First-principles data

Calculations on Ba3 Ga1 O1 (Pm-3m) with TM yield a D(E) averaged from about 0.2 eV below to about 0.2 eV above E_F of 0.985 states/eV per atom.

With GGA-PBEsol, we obtain for CsHgAlF6 (P312) an E_f of -2.71 eV per atom.